DFT results

PBEsol run on trigonal Hf2TiSiC4 (space group P3m1) finished: G_Hill = 47.80 GPa, aggregate Young's modulus Y (VRH) = 130.9 GPa, elastic stiffness c11 = 245.8 GPa, elastic stiffness c12 = 120.2 GPa, elastic stiffness c13 = 131.3 GPa
PBEsol run on rhombohedral beryllium cadmium zinc sulfide BeCd2ZnS4 (space group R3m) finished: ΔHf = -0.71 eV atom⁻¹
PBEsol run on tetragonal intermetallic ScZrAl (space group I4mm) finished: frequency of the lowest Γ-point optical mode (negative values denote imaginary frequencies) = 175.4 cm⁻¹
r2SCAN+SOC run on orthorhombic manganese carbide MnC4 (space group Pnnm), on the lattice of MnB4 finished: net magnetization = 0.33 μB per atom